Calculated properties

According to HISS, self-trapped holes (a peroxide at charge +2) in amorphous In-Zn oxide (In:Zn = 1:1) (on atoms within a few Å of an O site at the top of the valence band, originally bonded to Zn at 1.97 Å, Zn at 2.05 Å, In at 2.15 Å, In at 2.19 Å) (remark: a learned potential made the glass; not checked against measurements, and a related check on crystals missed; one site in one model; includes a lasting rearrangement of the glass) has an Ec − ε(0/+2) of 1.44 eV and an ε(0/+2) − Ev of 1.54 eV.

At the scalar-relativistic CCSD(T) level, an isolated pair of neutral Sr and Ba atoms (lowest electronic state found, relative to the separate atoms) (remark: not checked against measurements) shows an interaction energy ΔE_int at 3.25 Å of 1.225 eV and an interaction energy ΔE_int at 3.5 Å of 0.834 eV.

According to PBE0-D3(BJ)//ωB97X-D3(BJ), the loss of Cl⁻ from GaCl2(OH) on gas-phase electron attachment to leave neutral GaCl(OH) (remark: not checked against measurements) has a minimum energy thermochemically required for the reaction at 0 K of 0.61 eV.

According to HSE06 (partly with r²SCAN force constants) + T-matrix and Boltzmann transport, Si-site Fe (FeSi) in 4H-SiC (4H polytype, hexagonal (h) Si site, neutral, 1e20 defects/cm³) (remark: the same calculation in r2SCAN missed its lab check; from a small supercell, whose images affect the defect strongly) has an average mass-only phonon-defect scattering rate at 2 THz of 0.076 ns⁻¹, an average mass-only phonon-defect scattering rate at 3 THz of 0.44 ns⁻¹, an average mass-only phonon-defect scattering rate at 4 THz of 1.8 ns⁻¹, an average mass-only phonon-defect scattering rate at 6 THz of 22 ns⁻¹, an average mass-only phonon-defect scattering rate at 8 THz of 99 ns⁻¹ and an average mass-only phonon-defect scattering rate at 12 THz of 46 ns⁻¹.

At the B3LYP-D4/C-PCM with 12 explicit outer waters level, the [Ir(OH)4(H2O)2]⁻ anion in water (octahedral, singlet) shows a mean bond length ⟨Ir–OH⟩ of 2.060 Å, a ⟨r(Ir–OH2)⟩ of 2.120 Å, an average number of HBs donated to the outer solvating waters of 7 and a ⟨nHB⟩ accepted from outer-shell waters of 8.7.

According to ωB97M-V//PBE0-D3(BJ), gaseous Ir(MeCp)(C4H6) (C4H6: butadiene) has a ground-state 2S+1 of 1.

At the rev-vdW-DF2//r²SCAN+rVV10 level, the reaction NH2* → NH* + H* (ligand's decomposition on a metal; following NH3 → NH2* + H) on unpassivated Mo(110) surface (1.12 nm² cell) shows a forward reaction barrier, Ea,fwd of 0.52 eV and an Ea,rev of 1.39 eV.

At the B3LYP-D4/C-PCM level, the sixth transition state in the aqueous cleavage of the Si-N bond of Si(NH2)2F-NHSiH3 (a cluster model of silicon nitride) by NH2OH (by its O) (3 further explicit waters, etchant at 1 mol/L, associative path; at this point: H transfer) shows a distance between the central Si and the leaving N of 1.908 Å and a magnitude of the imaginary vibrational frequency of 907 cm⁻¹.

At the r²SCAN molecular dynamics level, one impact of a neutral 4 eV Xe atom on Pt(111) without adsorbates (incident at 45° from the normal, on a line that passes 1.59 Å from Pt at the top and 1.69 Å from Pt at the top, slab at 0 K, depths below the host's highest atom, negative above it) (remark: one trajectory, not a mean) shows an increase in potential energy at t = 431.3 fs of 0.71 eV and an increase in potential energy at t = 473.3 fs of 0.78 eV.

At the RPBE//r²SCAN+rVV10 level, the reaction Ru(EtCp)(NC4H4) → Ru(EtCp)* + NC4H4* (Ru(EtCp)(NC4H4) = (ethylcyclopentadienyl)(pyrrolyl)ruthenium) on bare Ru(0001) (1.01 nm² cell) (remark: r2SCAN+rVV10 missed its lab check on barriers; a higher saddle may lie on the way; crowded by its periodic images) shows a TS energy relative to separated reactants of -0.62 eV.

At the HISS level, a single H2O inserted as an intact molecule or an OH pair into a low-density (5.24 g/cm³) a-InGaZnO4 model (at a site beside a void where it rests at charge 0 as two hydroxyls, with O bonded to Zn at 2.11 Å, In at 2.19 Å, Zn at 2.23 Å, and O bonded to Zn at 1.95 Å, Zn at 1.95 Å) (remark: a learned potential made the glass; not checked against measurements, and a related check on crystals missed; one site in one model) shows a dissociation energy ΔE_diss (intact molecule → two hydroxyls) of -0.26 eV.

According to RPBE//r²SCAN+rVV10, the ligand transfer Cl* + HCOOH → HCOO* + HCl, which hands HCOO to a top Ni atom (originally bonded to 5 Cl) on NiCl2(10-14) surface (1.44 nm² cell) (remark: not checked against measurements) has a reactant adsorption energy before reaction (negative means binding) of -0.30 eV, a ΔEr from isolated reactants to desorbed products of 0.62 eV, a reaction energy before product desorption, relative to the separated reactants of 0.94 eV and an energy change on desorption of the gaseous product of -0.32 eV.